ZnGaScO4 (R3m) (on the lattice of InGaZnO4) was studied in TASK, where its calculated direct band gap equals 3.754 eV.